Computed values

r²SCAN+U run on β-NiC2O4 finished: shear modulus = 47.5 GPa, Young's modulus = 116 GPa
r²SCAN run on La4O4Se3 (space group Amm2) finished: shear modulus = 32 GPa, Young's modulus = 84 GPa